First-principles data

HgI6Mg2 (C2/m, No. 12); HSE06; computed electronic band gap 2.26 eV
Si2TaTe2Zr (Imma, No. 74); r2SCAN+rVV10; electronic density of states near the Fermi level (within about 0.4 eV) 0.299 states/eV per atom; excess enthalpy over a mechanical mixture of P4/nmm TaSiTe and P4/nmm ZrSiTe 7.869 meV per atom